[r2SCAN] regular Si-Si bond with added NH near the interface of SiO2 on Si(001) (model 2), at a depth of 1.9 Å in the Si from interface 1 (remark: one site in one model; shallow levels aren't counted; a lower structure may be missing): stable charge across the gap of Si = 0.00 e